At the PBEsol level, the (110) facet of tetragonal Co2Ni [I4/mmm, #139] (5.2 Å thick film) shows a mean NN distance of 2.404 Å, a slab thickness between the outermost nuclei of 3.389 Å and a min. internuclear distance of 2.397 Å.
According to PET-OMat-S (machine-learned potential), the (100) surface of BaZn2Sb2 [P4/nmm] (7.6 Å film) has a surface formation energy of 0.31 J/m2.
At the r2SCAN+D4 level, neutral Se on the Te site in monoclinic LaAgSeTe [P21/c, #14] (32-atom supercell) shows a calculated width of the largest electronic gap close to EF of 0.982 eV and a calculated HOMO-LUMO energy gap ΔEHL of 0.982 eV.
According to PBEsol, the (110) facet of cubic VIrCuGa [F-43m, #216] (18.9 Å thick film) has a density of states within about 0.2 eV of the Fermi energy of 0.547 states/eV per atom.
According to LDA, a neutral vacant Mg site in rhombohedral MgGa5 [R32, #155] (24-atom supercell) has a density of states within about 0.4 eV of the Fermi energy of 0.372 states/eV per atom.
At the PET-OMAD-S (machine-learned potential) level, hexagonal Ba3Mg3CuAu2 [P-62m, #189] shows an isotropic shear modulus μ (Hill approximation) of 7.93 GPa, a Hill Young's modulus EH of 21.94 GPa, an elastic stiffness constant C11 of 33.22 GPa, an elastic stiffness constant C12 of 26.90 GPa, an elastic stiffness constant C13 of 31.29 GPa and an elastic stiffness constant C33 of 49.31 GPa.
According to HISS, the (001) facet of monoclinic Ca2SiO4 [C2/c, #15] (5.9 Å thick film) (remark: doubtful: it includes the strain energy of another functional's geometry) has a surface formation energy of 0.73 J/m2.
According to rSCAN, Ir2BiSbSe2 [P21] has a hole effective mass mh* harmonically averaged over directions of 0.361 m_e and a 50th-percentile optical transition energy of 3.350 eV.
At the BEEF-vdW level, a Te atom occupying a Bi lattice site (site 1 of 2) in rhombohedral NaScBi2O6 [R3, #146] (1 out of 8) shows a substitution energy of -0.54 eV.
According to r2SCAN-L, a Fe atom occupying a Ni lattice site (8-fold site) in hexagonal Ni5Si3 [P63/mcm, #193] (1 out of 20) (remark: doubtful: it includes the strain energy of another functional's geometry) has a substitution energy of 0.31 eV.
According to HSE06, orthorhombic Ti3Pt3Ge2Si [Imm2, #44] has a calculated width of the largest electronic gap close to EF of 1.661 eV and a calculated HOMO-LUMO energy gap ΔEHL of 1.661 eV.
According to PET-OMat-S (machine-learned potential), Ag substituting for Rh in Sc3Rh2In3 [P-62m] (1 in 6) has a substitution energy of 0.87 eV.